Simulation summary

formula, symmetry, case, method, specific surface energy [J/m²]
CdZnSe2, I-42d, (110) facet, DFT (r2SCAN), 0.39